{"compound": "conversion of adsorbed N2H4 and adsorbed iodine into adsorbed NH2NH and adsorbed HI on Mo(110)", "method": "harmonic transition-state theory on optB88-vdW//rev-vdW-DF2", "remark": "the same calculation in rev-vdW-DF2 missed its lab check on barriers", "log10 of the forward rate coefficient in s⁻¹ per surface site at 200 °C, for unit coverages of the reactants": -6.0, "log10 of the forward rate coefficient in s⁻¹ per surface site at 300 °C, for unit coverages of the reactants": -2.5, "log10 of the forward rate coefficient in s⁻¹ per surface site at 400 °C, for unit coverages of the reactants": -0.1, "base-10 logarithm of the per-site reverse rate constant in s⁻¹ at 300 °C and unit coverages": 6.6}